PBEsol gives V_Te× (site 4 of 4) in PtPdTe₂Se₂ (space group P3m1, trigonal) (36-site supercell) a mean outward shift of the defect site's first shell of neighbours of -0.036 Å and a largest shift of a host atom of 0.172 Å.